Within LAK ΔSCF on r²SCAN geometries, an O atom (neighbours Ga at 2.02 Å (which has 5 O), In at 2.19 Å (5 O), In at 2.30 Å (6 O), In at 2.37 Å (6 O)) in amorphous In-Ga-O with In:Ga = 3:1 (pristine structure from quench run 6) (remark: not checked against measurements; a learned potential made the glass) is found to have an O 1s core-level binding energy shift relative to the O average in the defect-free film of 0.19 eV.